Computed values

Within DFT-PBEsol, Mn₃GaN [Pm-3m] ((001) biaxial strain, ε = +1.6%) is found to have a magnetization M of 0.59 μ_B/atom. Within DFT-HSE06, a 2D slab of ScFeCl₆ (-1% in-plane biaxial strain) is found to have a magnetization M of 0.62 μ_B/atom. Within DFT-PBEsol, CsNiCl3 [P63/mmc] (+2.4% uniaxial strain along [0001], other dimensions held) is found to have a magnetization M of 0.40 μ_B/atom. Fe₃Co₂ [Fmmm] ((100) biaxial strain, ε = -1%) was studied in DFT-PBEsol, where its magnetization M equals 2.11 μ_B/atom.